With RPBE, we obtain for a single Mo adatom on one layer of pseudomorphic Zn on Cu(100) (remark: not checked against measurements; the adatom is metastable, as it's lower once it enters or rearranges the surface; the adatom is partly embedded, or the surface buckles under it; the added element's arrangement is assumed) a minimum activation energy for surface diffusion by hopping of 0.387 eV.
With RPBE, we obtain for Ru/Ru(10-10), single adatom (remark: the same calculation in r2SCAN+rVV10 missed its lab check on barriers; functionals disagree on its spin; the slab's magnetism may be an artefact) a minimum activation energy for surface diffusion by hopping of 0.503 eV and an activation energy for surface diffusion by hopping, second-lowest-barrier direction of 1.073 eV.
With PBEsol, we obtain for Mo_1 on W(110) (remark: the same calculation in r2SCAN+rVV10 missed its lab check on barriers) a minimum activation energy for surface diffusion by hopping of 0.813 eV.
With r²SCAN+rVV10, we obtain for the Ru monomer on Mo(110) with a quarter of the first-layer atoms replaced by Pd (remark: not checked against measurements; the added element's arrangement is assumed) a minimum activation energy for surface diffusion by hopping of 1.249 eV and an exchange diffusion barrier with a surface atom of 0.924 eV.